Simulation summary

PBE gives monoclinic Mn2AlSb (manganese aluminum antimonide) (P21, no. 4) ([001] axis strained by +2%, remaining dimensions unchanged) a mean nearest-neighbour distance of 2.555 Å, a smallest first-neighbour distance of aluminum of 2.534 Å and a d_max from Al to its first coordination shell of 3.153 Å.
rev-vdW-DF2 predicts that rhombohedral BiSnSbS4 (R3m, no. 160) (lattice fixed to that of SnBiSbSe4) has a mean nearest-neighbour distance of 2.782 Å and an average distance from the S site to the atoms in its nearest-neighbour shell of 2.845 Å.
PBEsol gives ferroelectric lithium niobate (R3c, no. 161) (+3% biaxial strain parallel to (11-20), zero out-of-plane strain) a mean nearest-neighbour distance of 1.926 Å, a smallest first-neighbour distance of niobium of 1.870 Å and a d_max from Nb to its first coordination shell of 2.202 Å.
PBE predicts that a 2D form of ordered PbSnI3.5Br0.5 (biaxial strain ε_∥ = +2%) has a mean nearest-neighbour distance of 3.187 Å, a vertical distance between the top and bottom atoms of 3.665 Å, a smallest first-neighbour distance of iodine of 3.226 Å and a d_max from I to its first coordination shell of 3.298 Å.
r2SCAN gives orthorhombic Pb2ZrSnO6 (lead zirconium tin oxide) (Pmm2, no. 25) ([100] axis strained by +1.5%, remaining dimensions unchanged) a mean nearest-neighbour distance of 2.116 Å, a smallest first-neighbour distance of zirconium of 2.038 Å and a d_max from Zr to its first coordination shell of 2.161 Å.
r2SCAN gives SrTiO3 (P63/mmc) (+2% uniaxial strain along [1-100], other dimensions held) a mean nearest-neighbour distance of 2.091 Å, a smallest first-neighbour distance of strontium of 2.655 Å and a d_max from Sr to its first coordination shell of 2.906 Å.
PBEsol gives a sheet of As a mean nearest-neighbour distance of 2.459 Å, a vertical distance between the top and bottom atoms of 2.399 Å, a lattice parameter along the a axis of 3.699 Å, a lattice constant b of 4.445 Å and an average As-site bond length (3 nearest neighbors) of 2.488 Å.
PBEsol predicts that rhombohedral ordered CdS0.5Te0.5 (R3m, no. 160) ([1-100] axis strained by +3%, remaining dimensions unchanged) has a mean nearest-neighbour distance of 2.640 Å, a smallest first-neighbour distance of cadmium of 2.533 Å and a d_max from Cd to its first coordination shell of 2.830 Å.
PBE gives trigonal MgBaNa2P2O8 (P-3, no. 147) (-2.25% biaxial strain parallel to (0001), zero out-of-plane strain) a mean nearest-neighbour distance of 1.784 Å, a smallest first-neighbour distance of oxygen of 1.537 Å and a d_max from O to its first coordination shell of 1.553 Å.
PBE+D3(BJ) predicts that trigonal BiSbSe2 (P3m1, no. 156) (lattice fixed to that of BiSbTe2) has a mean nearest-neighbour distance of 2.946 Å and an average distance from the Se site to the atoms in its nearest-neighbour shell of 3.089 Å.
PBEsol predicts that trigonal Hf-Co-Cu compound HfCo2Cu (P3m1, no. 156) (lattice fixed to that of TiCo2Cu) has a mean nearest-neighbour distance of 2.423 Å and an average Hf-site bond length (12 nearest neighbors) of 2.650 Å.
PBE gives trigonal ordered CuIn0.5Al0.5O2 (P-3m1, no. 164) (lattice fixed to that of Cu2GaAlO4) a mean nearest-neighbour distance of 1.858 Å and an average In-site bond length (6 nearest neighbors) of 2.093 Å.
PBE predicts that trigonal Ba2ZrVS6 (barium zirconium vanadium sulfide) (P-3m1, no. 164) (+1.5% biaxial strain parallel to (11-20), zero out-of-plane strain) has a mean nearest-neighbour distance of 2.615 Å, a smallest first-neighbour distance of sulfur of 2.413 Å and a d_max from S to its first coordination shell of 2.556 Å.
PBE gives orthorhombic InCsSeTe (Pmm2, no. 25) (lattice fixed to that of CsBiSeTe) a mean nearest-neighbour distance of 3.034 Å and an average In-site bond length (4 nearest neighbors) of 2.859 Å.
LDA gives tetragonal ordered PTa0.5Nb0.5O4 (I-4m2, no. 119) (lattice fixed to that of B2TaNbO8) a mean nearest-neighbour distance of 1.573 Å and an average P-site bond length (4 nearest neighbors) of 1.490 Å.
PBEsol gives a 2D form of carbon (uniaxial strain of +2.25% in the sheet plane, transverse to the shortest primitive vector) a mean nearest-neighbour distance of 1.426 Å, a vertical distance between the top and bottom atoms of 0.000 Å, a smallest first-neighbour distance of carbon of 1.426 Å, a d_max from C to its first coordination shell of 1.446 Å and an in-plane transverse strain of -0.369 %.
PBEsol gives monoclinic ordered Ta1.5Nb1.5CN2 (Cm, no. 8) (+2% biaxial strain parallel to (001), zero out-of-plane strain) a mean nearest-neighbour distance of 2.204 Å, a smallest first-neighbour distance of carbon of 2.187 Å and a d_max from C to its first coordination shell of 2.261 Å.
PBEsol predicts that Al2B2N3As (Amm2) (on the lattice of Al2B2N3P) has a mean nearest-neighbour distance of 1.768 Å and an average As-site bond length (2 nearest neighbors) of 1.908 Å.
PBE predicts that t-zirconium dioxide (-3.6% biaxial strain parallel to (110), zero out-of-plane strain) has a mean nearest-neighbour distance of 2.075 Å, a smallest first-neighbour distance of oxygen of 2.075 Å and a d_max from O to its first coordination shell of 2.075 Å.
PBE predicts that orthorhombic barium stannate (Imma, no. 74) (lattice fixed to that of BaPbO3) has a mean nearest-neighbour distance of 2.329 Å and an average Sn-site bond length (6 nearest neighbors) of 2.185 Å.
PBEsol predicts that orthorhombic ordered Ga0.5Al0.5P0.75As0.25 (Amm2, no. 38) ([001], [010] shear strain component = +5.4%) has a mean nearest-neighbour distance of 2.358 Å, a smallest first-neighbour distance of arsenic of 2.407 Å and a d_max from As to its first coordination shell of 2.456 Å.
PBE predicts that a 2D form of copper(I) sulfate has a mean nearest-neighbour distance of 1.601 Å, a vertical distance between the top and bottom atoms of 1.787 Å, a lattice constant b of 10.67 Å and an average Cu-site bond length (2 nearest neighbors) of 1.861 Å.
PBE gives monoclinic ordered Ta0.25Nb0.75O2 (C2/m, no. 12) ([100] axis strained by +2%, remaining dimensions unchanged) a mean nearest-neighbour distance of 2.048 Å, a smallest first-neighbour distance of oxygen of 2.036 Å and a d_max from O to its first coordination shell of 2.101 Å.
PBE gives tetragonal Ti-Mn-Ir compound Ti2MnIr (P4/mmm, no. 123) (lattice fixed to that of Ti2MnCo) a mean nearest-neighbour distance of 2.546 Å and an average Ir-site bond length (8 nearest neighbors) of 2.630 Å.
PBEsol predicts that Ir2GeSi (Pmn21) (-3% uniaxial strain along [100], other dimensions held) has a mean nearest-neighbour distance of 2.437 Å, a smallest first-neighbour distance of germanium of 2.460 Å and a d_max from Ge to its first coordination shell of 2.756 Å.
LDA predicts that monoclinic CrMo3N2 (chromium molybdenum nitride) (C2/m, no. 12) (lattice fixed to that of WMo3N2) (remark: doubtful) has a mean nearest-neighbour distance of 2.050 Å and an average Cr-site bond length (3 nearest neighbors) of 2.018 Å.
PBEsol gives monoclinic Co7PtGe7Si (Cm, no. 8) (-3% biaxial strain parallel to (010), zero out-of-plane strain) a mean nearest-neighbour distance of 2.274 Å, a smallest first-neighbour distance of cobalt of 2.240 Å and a d_max from Co to its first coordination shell of 2.893 Å.
PBEsol predicts that rhombohedral Co-Cu compound Co2Cu3 (R-3m, no. 166) (+3% biaxial strain parallel to (0001), zero out-of-plane strain) has a mean nearest-neighbour distance of 2.532 Å, a smallest first-neighbour distance of copper of 2.530 Å and a d_max from Cu to its first coordination shell of 2.561 Å.
rev-vdW-DF2 predicts that PbS (Immm) (on the lattice of SnS) has a mean nearest-neighbour distance of 2.848 Å and an average Pb-site bond length (3 nearest neighbors) of 2.884 Å.
PBEsol gives SnSi5 (P-3m1) (on the lattice of GeSi5) a mean nearest-neighbour distance of 2.330 Å and an average Sn-site bond length (4 nearest neighbors) of 2.473 Å.
PBEsol predicts that TiHfO4 (Cmmm) (+1.6% biaxial strain in the (001) plane, other dimensions held) has a mean nearest-neighbour distance of 2.006 Å, a smallest first-neighbour distance of oxygen of 1.990 Å and a d_max from O to its first coordination shell of 2.126 Å.
r2SCAN gives tetragonal ordered In0.5Ga0.5As (P4/mmm, no. 123) (lattice fixed to that of InGaSb2) a mean nearest-neighbour distance of 2.834 Å and an average As-site bond length (9 nearest neighbors) of 3.164 Å.